compound  space group  system  theory  remark  result
hexagonal Pb5Ba  P6/mmm, hexagonal  at the lattice parameters of BaSn5  r2SCAN+rVV10  doubtful  density of states within about 0.2 eV of the Fermi energy 0.411 states/eV per atom
tetragonal Al3Co2Cu  I4/mmm, tetragonal  -  PBEsol  -  formation energy per atom -0.48 eV/atom
Ba4SnBr10  I4/m  -  M06-SX  -  calculated minimum direct band gap 4.827 eV
Fe7Mn  Pmmm  -  r2SCAN  -  density of states within about 0.2 eV of the Fermi energy 0.762 states/eV per atom; spin polarization near the Fermi level -64.68 %; isotropic shear modulus μ (Hill approximation) 66.39 GPa; E_Hill 174.2 GPa; maximum spin magnetic moment on a single atom 3.425 μB; polycrystalline Poisson's ratio ν (Hill average) 0.312